GdIBr (R3m, #160); r2SCAN+rVV10 fit to orders, Monte Carlo; Curie temperature from energy mapping: 344 K
Mn3Te4 (Fd-3m, #227), transition: Curie; r2SCAN fit to orders, Monte Carlo (remark: from a doubtful fit); Curie temperature from energy mapping: 496 K
CrVO4 (Cc), transition: Curie; r2SCAN+U fit to orders, Monte Carlo; Curie temperature from energy mapping: 66 K
Ac2NiMnO6 (Fm-3m, #225); r2SCAN+U fit to orders, Monte Carlo; Curie temperature from energy mapping: 348 K